Task: estimate the optB88-vdW result for Cd incorporated on the Al sublattice (Cd_{Al}) (site 1 of 2) in rhombohedral ordered In1.5Al0.5O3 (No. 148) (1/4 substitution).
Answer: net spin moment of the cell 1 μB and largest spin moment on one atom 0.103 μB

Q: What does TASK give for In substituting for Si in SiWO5 (C2/c) (1 in 4)?
A: The net spin moment of the cell is 1 μB and the largest spin moment on one atom is 0.121 μB.

Task: estimate the LDA result for Cr incorporated on the Al sublattice (Cr_{Al}) in beta-TiAl2O5 (25% Cr doping).
Answer: net spin moment of the cell 3 μB and largest spin moment on one atom 2.872 μB

Q: What does PBEsol give for S incorporated on the F sublattice (S_{F}) in rhombohedral strontium palladium fluoride SrPdF6 (No. 166) (1/24 substitution)?
A: The net spin moment of the cell is 1 μB and the largest spin moment on one atom is 0.565 μB.

Task: estimate the r2SCAN result for a neutral Fe vacancy (V_{Fe}) in cubic iron niobium fluoride FeNbF6 (No. 225) (32-atom simulation cell).
Answer: net spin moment of the cell 10 μB and largest spin moment on one atom 3.683 μB

Task: estimate the r²SCAN+D3(BJ) result for a neutral Y vacancy (V_{Y}) in rhombohedral yttrium lutetium scandium oxide YLuSc2O6 (No. 146) (40-atom simulation cell).
Answer: net spin moment of the cell 3 μB and largest spin moment on one atom 0.621 μB

Q: What does optB86b-vdW give for Pt incorporated on the Bi sublattice (Pt_{Bi}) in rhombohedral AlBiO3 (1/8 substitution)?
A: The net spin moment of the cell is 0.999 μB and the largest spin moment on one atom is 0.552 μB.

Task: estimate the PBEsol+U result for Co incorporated on the Si sublattice (Co_{Si}) (site 2 of 2) in pseudowollastonite-type SrSiO3 (1/6 substitution).
Answer: net spin moment of the cell 5 μB and largest spin moment on one atom 3.130 μB

Task: estimate the LDA result for a neutral F vacancy (V_{F}) in monoclinic BiPbO2F (No. 11) (30-atom simulation cell) (remark: doubtful).
Answer: net spin moment of the cell 0.215 μB and largest spin moment on one atom 0.014 μB

Task: estimate the r2SCAN result for Mo incorporated on the Bi sublattice (Mo_{Bi}) (site 2 of 2) in beta-TaBiO4 (1/4 substitution).
Answer: net spin moment of the cell 3 μB and largest spin moment on one atom 2.371 μB

Task: estimate the PBEsol result for Al incorporated on the vanadium sublattice (Al_{V}) (9-fold site) in orthorhombic strontium vanadium oxide SrV3O7 (No. 59) (1/12 substitution).
Answer: net spin moment of the cell 10 μB and largest spin moment on one atom 0.731 μB

Task: estimate the PBEsol+SOC result for Si substituting for As in Rb2SrCaAs2 (P-4m2) (1 in 8).
Answer: net spin moment of the cell 0.997 μB and largest orbital moment on one atom, in size 0.005 μB

Q: What does TASK give for a neutral Ge vacancy in GeSiN2O (Pmm2) (40-atom cell)?
A: The net spin moment of the cell is 3.99 μB and the largest spin moment on one atom is 0.759 μB.

Task: estimate the r2SCAN result for a neutral Nb self-interstitial (Nb_{i}) in monoclinic ordered ScTa0.5Nb0.5O4 (No. 3) (24-atom simulation cell).
Answer: net spin moment of the cell 1 μB and largest spin moment on one atom 0.975 μB

Task: estimate the SOGGA11 result for a neutral Y vacancy (V_{Y}) in monoclinic yttrium scandium indium nitride Y2Sc2In3N7 (No. 12) (42-atom simulation cell) (remark: doubtful: the moment doesn't fit the electron count, so bands are partly filled on this k-mesh).
Answer: net spin moment of the cell 2.087 μB and largest spin moment on one atom 0.258 μB

Task: estimate the r²SCAN+rVV10 result for a neutral Lu vacancy (V_{Lu}) in monoclinic Lu2GeSiO7 (No. 8) (33-atom simulation cell).
Answer: net spin moment of the cell 3 μB and largest spin moment on one atom 0.600 μB